Computed values

ABC-type thermal ALD of Rh on Rh(211) (A = Rh(EtCp)(cod), B = O2, C = H2), doses: 10 Pa for 2 s then 100 Pa for 10 s then 100 Pa for 10 s, with 5 s purges, cod: 1,5-cyclooctadiene | a mean-field microkinetic model on optB88-vdW//rev-vdW-DF2 (worse than guessing on published processes) (remark: this model missed its lab check; every site acts as a step edge in the model; the precursor already loosens a ligand as it lands; the model has no sink for the precursor's carbon, so any that stays limits growth; saturation is unsure, as dense layers rebuild the surface; no growth of Rh; that may be false, as this functional puts deposition too far uphill) | net Rh deposition per ALD cycle at 100 °C: 0.0068 atoms/nm²